| crystal | case | functional | remark | result |
|---|---|---|---|---|
| α-cristobalite SiO2(101) with 4.9 F per nm² | C atom (bonded to 3 H and N; one of 2 alike) of intact adsorbed SiMe3(NMe2), coverage 0.61 per nm² | PBEsol ΔSCF on r²SCAN+rVV10 geometries | its lab check passed, but had no case like this | EB(C 1s) (adsorbate-free surface E_vac = 0, calibrated to one experimental line) 291.88 eV |
| am-InGaZnO4 | O atom (bonded to 2 In and 1 Zn; 3.33 Å from the defect) at interstitial H (charge -1; as H on metal; nearest metals In at 1.7 Å, Ga at 2.4 Å, In at 2.6 Å, In at 3.1 Å and In at 3.2 Å) | LAK on r²SCAN geometries | such values missed their lab check; a learned potential made the glass; usually not the lowest form at this charge | ¹⁷O quadrupole coupling constant (C_Q) 4.61 MHz |